DFT results

Calculations on a neutral O vacancy (site 5 of 6) in Al3GaO6 [Cm] (40-atom cell, from the pure elements) with MACE-MPA-0 (machine-learned potential) yield a formation enthalpy of 7.12 eV.
Calculations on the point defect V_N⁰ in Hf4C3N [Pm-3m] (32-atom host supercell, chemical potentials taken from the elemental phases) with DFT-PBEsol yield a formation enthalpy of 4.15 eV.
With DFT-PBEsol, we obtain for the point defect V_N⁰ (site 1 of 3) in Mo2Ta2CN3 [P3m1] (32-atom host supercell, chemical potentials taken from the elemental phases) a formation enthalpy of 2.78 eV.
With DFT-PBE, we obtain for the point defect V_C⁰ (site 4 of 8) in SiC4 [R3m] (supercell size: 40 atoms, chemical potential limit: Si-rich) (remark: doubtful) a formation enthalpy of 5.19 eV.
Calculations on the point defect Co_Al⁰ (site 2 of 3) in Al4Cu2CoIr [Cmm2] (32-atom host supercell, chemical potentials taken from the elemental phases) with DFT-PBEsol yield a formation enthalpy of 2.09 eV.
With PET-MAD-S 1.6 (machine-learned potential), we obtain for a neutral Mg-on-Zn antisite in Mg2AgZn [Fm-3m] (32-atom cell, from the pure elements) a formation enthalpy of 0.23 eV.
Calculations on the point defect V_N⁰ (site 1 of 4) in AlB5N6 [R3] (48-atom host supercell, chemical potentials taken from the elemental phases) with PET-OMat-S (machine-learned potential) yield a formation enthalpy of 5.41 eV.
Calculations on the point defect V_Al⁰ (site 3 of 3) in aluminum oxide [R-3] (supercell size: 40 atoms, chemical potential limit: Al-rich) with PBE+D4 (remark: doubtful: it includes the strain energy of another functional's geometry) yield a formation enthalpy of 11.13 eV.
Calculations on the point defect C_N⁰ (site 3 of 3) in Ti6CN5 [P2/m] (24-atom host supercell, chemical potentials taken from the elemental phases) with MACE-MPA-0 (machine-learned potential) yield a formation enthalpy of 1.70 eV.
Calculations on the point defect Ge_i⁰ in Mo2SiGe3 [Pmc2_1] (24-atom host supercell, chemical potentials taken from the elemental phases) with optB86b-vdW (remark: doubtful: it includes the strain energy of another functional's geometry) yield a formation enthalpy of 6.25 eV.
With PET-OMat-S (machine-learned potential), we obtain for the point defect Mg_In⁰ (next to 6 In and 6 Zr) in InZrMgC [P-6m2] (32-atom host supercell, chemical potentials taken from the elemental phases) a formation enthalpy of 0.91 eV.
With revTPSS, we obtain for the point defect V_N⁰ (site 5 of 6) in Al3InSc2N6 [Amm2] (24-atom host supercell, chemical potentials taken from the elemental phases) (remark: doubtful: it includes the strain energy of another functional's geometry) a formation enthalpy of 2.71 eV.
Calculations on the point defect Cr_Mg⁰ in magnesium chromite [I4_1/amd] (28-atom host supercell, chemical potentials taken from the elemental phases) with DFT-PBE (remark: doubtful) yield a formation enthalpy of 3.46 eV.
Calculations on a neutral Al vacancy in AlP [Pa-3] (32-atom cell, Al-rich) with PET-OMat-S+D3(BJ) (machine-learned potential) yield a formation enthalpy of 3.48 eV.
With PBEsol+D3(BJ), we obtain for the point defect Sb_Se⁰ (next to 3 Bi and 3 Sb) in BiSb3Se3Te3 [Cm] (30-atom host supercell, chemical potentials taken from the elemental phases) (remark: doubtful: it includes the strain energy of another functional's geometry) a formation enthalpy of 1.34 eV.
Calculations on the point defect Ta_Fe⁰ in Fe2Ta [Fd-3m] (supercell size: 24 atoms, chemical potential limit: Fe-rich) with DFT-PBEsol yield a formation enthalpy of 1.71 eV.